Computed values

## chromium aluminum selenide CrAlSe3 (Cmc21), neutral Se-on-Al antisite defect (SeAl), 30-atom cell, chemical potentials of the pure elements
r²SCAN+rVV10 results
E_f: 4.00 eV

## strontium rhodium germanide Sr2Rh5Ge4 (Fmmm), substitutional Al on the Ge site (AlGe), 1/12 substitution
DFT (PBEsol) results
ΔE_sub: -0.11 eV

## Mn2Pt5Zn intermetallic (Pbam), (100) slab, 5.4 Å thick
DFT (r2SCAN) results
average nearest-neighbor distance: 2.565 angstrom
separation of the film's two opposite outermost atomic planes: 4.631 angstrom
closest atom–atom distance: 2.504 angstrom

## RhCo5Pt2 intermetallic (I4/mmm), neutral Rh-on-Co antisite defect (RhCo) (next to 8 Co and 4 Pt), calculated in a cell of 32 atoms
DFT (r2SCAN) results
DOS within ~0.4 eV of E_F: 0.865 states/eV per atom
degree of spin polarisation around E_F: -65.59 %
total spin magnetic moment of the cell: 46.89 μB
maximum atom-resolved spin moment: 2.182 μB

## cobalt tungsten silicide Co2WSi2 (I4/mmm), (100) slab, 7.0 Å thick
hybrid DFT (HSE06) results
theoretical band gap: 0.00 eV

## Sc3Rh4Cu intermetallic (R-3m), neutral Rh-on-Sc antisite defect (RhSc) (8-fold site), 32-atom cell, chemical potentials of the pure elements
DFT (PBEsol) results
E_f: 3.17 eV

## titanium nickel germanide TiNiGe2 (P4/nmm), (100) slab, 3.7 Å thick
DFT (LDA) results
DOS within ~0.2 eV of E_F: 0.978 states/eV per atom

## AgCrTiS4 (P2/m), Cd substituting for Cr, 1 in 4
optPBE-vdW results
remark: doubtful: the moment doesn't fit the electron count, so bands are partly filled on this k-mesh
total spin magnetic moment of the cell: 8.38 μB
maximum atom-resolved spin moment: 2.758 μB

## niobium tungsten ruthenium oxide Nb2WRuO8 (Cmmm), (010) slab, 10.3 Å thick
DFT (r2SCAN) results
average nearest-neighbor distance: 1.933 angstrom
separation of the film's two opposite outermost atomic planes: 9.492 angstrom
closest atom–atom distance: 1.829 angstrom

## Sc2Au3In intermetallic (P-3m1), (10-10) slab, 12.3 Å thick
r²SCAN+SOC results
DOS within ~0.2 eV of E_F: 0.511 states/eV per atom

## Au4Al (I4/m)
hybrid DFT (HSE06) results
DOS within ~0.2 eV of E_F: 0.236 states/eV per atom

## ordered Rb0.5Li0.5Br (Immm), neutral Li monovacancy (VLi), calculated in a cell of 40 atoms
WC results
total spin magnetic moment of the cell: 1 μB
maximum atom-resolved spin moment: 0.391 μB

## rhodium manganese nickel selenide RhMnNi2Se8 (C2/m)
r²SCAN+rVV10 results
remark: not the ground state
ρ: 6.564 g/cm3
average nearest-neighbor distance: 2.407 angstrom
lattice parameter a: 12.47 angstrom
unit-cell parameter b: 7.171 angstrom
lattice constant c: 5.131 angstrom
lattice angle β of the conventional cell: 90.24 degrees

## potassium sodium thallium oxide KNaTl2O2 (Cm), (010) slab, 7.1 Å thick
DFT (r2SCAN) results
EA: 2.12 eV

## barium iridium oxide Ba3IrO7 (P4/mbm), (100) slab, 11.6 Å thick
DFT (LDA) results
DOS within ~0.2 eV of E_F: 0.855 states/eV per atom
degree of spin polarisation around E_F: 24.28 %
maximum atom-resolved spin moment: 0.407 μB

## cryolite-type VNa3F6, substitutional Hf on the vanadium site (Hf_V), 1/4 substitution
r²SCAN+D3(BJ) results
total spin magnetic moment of the cell: 7 μB
maximum atom-resolved spin moment: 1.925 μB